Computed values

1. In4B2P3As3 (Cm): PBEsol ΔEf -0.01 eV per atom
2. YAgF4 (R-3m), neutral F vacancy (1-fold site), 24-atom cell: PBE average outward displacement of the defect's nearest neighbors 0.352 angstrom, largest host-atom relaxation distance 0.970 angstrom
3. Ni (Fm-3m), Fe substituting for Ni, 1 in 27: PBE a 3.522 angstrom, average bond length at the dopant site (12 nearest neighbors) 2.484 angstrom, ΔV/V (per-atom volumes) 0.254 %
4. Co (Fm-3m), (001) surface, 3.5 Å film: PBEsol work function φ 4.76 eV [observed: Co (fcc, Fm-3m): work function 5 eV]
5. monoclinic Si5C3Ge2 (C2): PBEsol (remark: without LO-TO splitting) highest Γ-point phonon frequency 730 cm-1
6. cubic Ta3Pb (Pm-3n), Hf_Ta center, substituted fraction x = 1/24: PBEsol ΔE_sub -0.14 eV
7. orthorhombic BaAg2SnSe4 (I222), neutral V_Ba center, 32 atoms per supercell, pure elements as reference: SevenNet-l3i5 (machine-learned potential) energy of formation 4.96 eV
8. rhombohedral GaAlNAs (R3m): r2SCAN+D3(BJ) near-Fermi-level density of states (DOS, window half-width ≈ 0.2 eV) 0.125 states/eV per atom